Simulation summary

| compound | system | theory | remark | result |
|---|---|---|---|---|
| the reaction CH3F* → CH3* + F* on Si-terminated hexagonal MoSi2(10-11) | - | rev-vdW-DF2 | not checked against measurements | reaction energy for separately adsorbed reactants and products -2.12 eV |
| bare (0001) face of ruthenium | reaction Ta(NMe2)5 → Ta(NMe2)4* + NMe2* (Ta(NMe2)5 = pentakis(dimethylamido)tantalum) at a full inhibitor layer of (dimethylamino)trimethylsilane (bound by SiMe3(NMe2) → SiC5H14N* + ½ H2; 1.9 per nm²), less one molecule per cell,, 1.57 nm² of surface per supercell | r²SCAN+rVV10 | not checked against measurements | final-state energy with products adsorbed, relative to reactants at infinite separation -1.25 eV |
| clean InAs(110) | reaction Be (adatom) + In (top layer) → Be (top layer) + In (adatom) (an adatom's exchange into the top layer), 1.57 nm² cell | rev-vdW-DF2//r²SCAN+rVV10 | not checked against measurements | reaction energy -1.62 eV |
| bare (111) face of copper | reaction Hf(MeCp)2Me(OMe) → Hf(MeCp)2(OMe)* + Me* (Hf(MeCp)2Me(OMe) = methoxo(methyl)bis(methylcyclopentadienyl)hafnium) at a full inhibitor layer of ethanol (bound by EtOH → C2H5O* + ½ H2; 4.7 per nm²), 1.48 nm² of surface per supercell | r²SCAN+rVV10 | not checked against measurements; a product has no bond to the surface, and might desorb; the inhibitors move aside, over an unknown barrier | final-state energy with products adsorbed, relative to reactants at infinite separation 0.65 eV |
| amorphous SiOₓ with x = 1.75 (modelled as Si40O70) | reaction Si-O + NH3 → Si-NH2 + H-O of one molecule with one Si-O bond, lowest found in a search over such bonds | r²SCAN+rVV10 | this method missed its lab check on reaction energies; the glass is a bond-switching model | energy of the product minus that of the free molecule plus the empty glass -0.24 eV |
| the reaction MoN(CO)2* → MoN(CO)* + CO* on Mo/N-terminated β-Mo2N(001) | - | RPBE//rev-vdW-DF2 | this method puts whole depositions too far uphill | reaction energy for separately adsorbed reactants and products 0.00 eV |
| reaction RhCp(CO)2* → Rh(cyclo[CCHCHCHCH])(CO)2* + H* on Rh(111) precovered with 5.7 CO per nm² | slab area 1.57 × 10⁻¹⁴ cm² per cell | r²SCAN+rVV10//rev-vdW-DF2 | this method puts whole depositions too far uphill; the slab's lower magnetic state isn't used | reaction energy for separately adsorbed reactants and products -0.76 eV |
| reaction SiF* + H* → HF* + Si* on Si/Ti-terminated C54-TiSi2(131) (axes a < b < c) | - | optB88-vdW//rev-vdW-DF2 | not checked against measurements | reaction energy for separately adsorbed reactants and products 0.59 eV |
| the reaction RhI2* → RhI* + I* on Al/Rh-terminated RhAl(110) | - | rev-vdW-DF2 | this method puts whole depositions too far uphill | reaction energy for separately adsorbed reactants and products 0.27 eV |
| loss of one H atom from adsorbed CH₃CH(CH₂)CH₃ to the Al/Ni-terminated NiAl(110) surface, leaving CH₃CH(CH)CH₃* and H* | - | rev-vdW-DF2 | not checked against measurements | reaction energy for separately adsorbed reactants and products 0.29 eV |
| SiH₂OCH(CH₂N(CH₃)₂)(CH₃)* → SiHOCH(CH₂N(CH₃)₂)(CH₃)* + H* on the Ni-terminated δ-Ni₂Si(100) surface (b < a < c) | - | r²SCAN+rVV10//rev-vdW-DF2 | not checked against measurements | reaction energy for separately adsorbed reactants and products 0.41 eV |
| loss of one Cl atom from adsorbed CH₃Cl to the Al/Ir-terminated IrAl(110) surface, leaving CH₃* and Cl* | - | RPBE//rev-vdW-DF2 | not checked against measurements | reaction energy for separately adsorbed reactants and products -0.88 eV |